Computed values

V₂MoMn in Fm3̄m by PBEsol -> atomic volume 12.7 A^3/atom
CaZnP in C2/m by PBEsol -> atomic volume 20.5 A^3/atom